Calculated properties

r²SCAN+rVV10 predicts that monoclinic KAlTe₂ (C2/c) has a density of 3.74 g/cm³ and a cohesive energy of 3.34 eV/atom.

r2SCAN gives cubic CaScFeGa₆ (F4̄3m) a density of 5.85 g/cm³, an energy above competing phases of 75 meV/atom, a cohesive energy of 3.48 eV/atom and a states at Fermi level of 0.30 per eV per atom.

PBEsol, harmonic predicts that orthorhombic K₃CuC₄ (Ibam) has a lowest optical phonon at Γ (negative if imaginary) by PBEsol of 32 cm⁻¹, a highest phonon at Γ without the LO shift by PBEsol of 1891 cm⁻¹, a lowest phonon among the waves that double the cell (negative if imaginary) by PBEsol of 14 cm⁻¹, a most imaginary phonon (negative, or 0 if there is none) by PBEsol of 0 cm⁻¹, a top of the phonon spectrum by PBEsol of 1891 cm⁻¹ and a mean phonon frequency by PBEsol of 335 cm⁻¹.

r2SCAN predicts that rhombohedral CsRbFe₄O₈ (R3) has an energy of formation of -1.58 eV/atom.